Simulation summary

Formula; Space group; System; Theory; Remark; Average electron effective mass [mₑ]
Ga7N2P5; I-4m2; +2.25% uniaxial strain along [001]; DFT-r2SCAN; -; 0.11
Zn3Pb5S8; Pm; -; DFT-PBEsol; -; 0.37
C8H8OSe2; P-1; at 1 GPa; BEEF-vdW; doubtful; 4.95
Al3CrZn2O8; R-3m; -; PBEsol+U; -; 0.36
C5H3ClN2O2; P1; at 4 GPa; TASK; -; 1.91
Au2CdGeS4; Pmn21; +1.6% biaxial strain in the (100) plane, other dimensions held; DFT-r2SCAN; -; 0.47
Sc2CdO4; P-42m; -; optB88-vdW; -; 0.48
Na2TlAsO4; I-42m; on the lattice of Na2TlPO4; BLYP; -; 0.70